* bixbyite In2O3 (space group Ia-3), F–F complex (F_O–F_i), charge +1, spin 1/2, about C1 symmetry, nucleus: In with 6 O at 2.09 to 2.22 Å, 2.09 Å from the atom with the most spin: r2SCAN on HSE06 geometries (remark: the isotropic part lacks core polarization) indium-115 isotropic HFC constant -242 MHz, axial component of the ¹¹⁵In hyperfine tensor, (A∥ − a_iso)/2 4.70 MHz
* monoclinic GaInO4Zn (space group P2/m), W–vacancy complex (W_In–v_Zn), Ga and Zn ordered in rows, charge +2, spin 1/2, on the In site with 6 O at a mean 2.19 Å, about C1 symmetry, nucleus: In with 6 O at 2.13 to 2.29 Å, 3.27 Å from the atom with the most spin: DFT-HSE06 (remark: not fully relaxed; the isotropic part lacks core polarization) indium-115 isotropic HFC constant -12.1 MHz, axial component of the ¹¹⁵In hyperfine tensor, (A∥ − a_iso)/2 -0.17 MHz